Computed values

formula, symmetry, system, functional, computed smallest direct gap [eV]
BiTeF, "P63mc, No. 186", ε_biax = -2% in the (0001) plane, r²SCAN, 1.861
wolframite-type ScTaO4, -, -2% axial strain in the [100] direction, r2SCAN+D3(BJ), 4.627